Calculations on V6NiPt3 (space group Amm2) with SOGGA (remark: doubtful: a label or description may not fit the structure that was computed) yield a mixing energy relative to V3Ni2 and V3Pt2 in the I4/mmm structure of 1.046 meV per atom.